DFT-PBEsol gives W7Cr6 (space group R-3m) a volume of 13.7 Å³ per atom.
DFT (r2SCAN) gives Al substituting for Ge in a sheet of GeS (1 in 16) a net spin moment of the cell of 1 μB and a largest spin moment on one atom of 0.216 μB.
hybrid DFT (HSE06) gives a neutral tellurium monovacancy (V(Te)) (site 2 of 4) in Ge₃Sb₂Se₂Te₄ (space group Cm) (33-atom cell, μi = μi(pure element)) (remark: doubtful: it includes the strain energy of another functional's geometry) a formation energy of 1.48 eV.
r²SCAN+SOC gives the (10-11) surface of Pd4Ag (space group R-3m) (4.8 Å film) (remark: doubtful) a density of states within about 0.2 eV of the Fermi level of 1.481 states/eV per atom.
HSE12s gives a (10-10) film of Mg6MnGa2 (about 14 Å thick (on the ordered crystal's own axes), with Sn for the outermost Ga) a density of states within about 0.2 eV of the Fermi level of 0.378 states/eV per atom, a spin polarisation near the Fermi level of -1.52 % and a largest spin moment on one atom of 4.551 μB.
hybrid DFT (HSE06) gives TaTlRa₂O₆ (space group Fm3̄m) a computed band gap of 3.71 eV.
DFT (r2SCAN) gives a neutral krypton interstitial (Krᵢ) in ThBaK₂S₄ (space group P2/m) (32 atoms/cell) a largest shift of a host atom of 0.545 Å.
DFT (r2SCAN) gives V₂Sc₂AsP₃O₁₆ (space group Cm) a mean distance from P to its 4 nearest neighbours of 1.540 Å and a mean distance from As to its 4 nearest neighbours of 1.689 Å.
DFT (r2SCAN) predicts that the (112̄0) face of GaHf₂N (space group R3̄m) (film thickness 7.9 Å) has a computed band gap of 0.00 eV.
DFT-PBEsol gives NbK₃O₈ (space group I4̄2m) a computed widest gap near the Fermi level of 2.786 eV and a computed gap between filled and empty levels of 2.786 eV.
PET-OMat-S (machine-learned potential) gives GaCuTi₄N₂ (space group P6̄m2) an elastic constant C44 of 72.04 GPa, a Poisson's ratio (Hill average) of 0.265, a longitudinal speed of sound in a polycrystal of 6.705 km/s, a transverse speed of sound in a polycrystal of 3.792 km/s and an elastic Debye temperature of 535.6 K.
PBEsol+SOC predicts that rock-salt CdTe has a density of states within about 0.4 eV of the Fermi level of 0.457 states/eV per atom.